InAl7N8 [Cm], Br on N's site, an ordered alloy, on the 2a site with 4 Al neighbours at a mean 1.94 Å; r²SCAN (remark: a lower state may be missing); number of unpaired electrons in the +2 charge state 0.0; number of unpaired electrons in the +1 charge state 1